w-aluminum nitride, As substituting for Al, charge -1, spin 1/2, about Cs symmetry, nucleus: Al with 4 N at 1.82 to 1.91 Å, 3.43 Å from the atom with the most spin by PBEsol on HSE06 geometries (remark: this charge is never the stable one; the isotropic part lacks core polarization) -> isotropic ²⁷Al hyperfine coupling a -4.42 MHz, axial ²⁷Al hyperfine coupling b (A∥ = a + 2b) 1.22 MHz
α-alumina, C–vacancy complex (C(O)–V(O)), charge +1, spin 1/2, about C1 symmetry, nucleus: Al with 5 O at 1.88 to 2.02 Å and 1 C at 1.99 Å, 1.99 Å from the atom with the most spin by DFT-HSE06 (remark: the isotropic part lacks core polarization) -> isotropic ²⁷Al hyperfine coupling a 35.9 MHz, axial ²⁷Al hyperfine coupling b (A∥ = a + 2b) 5.78 MHz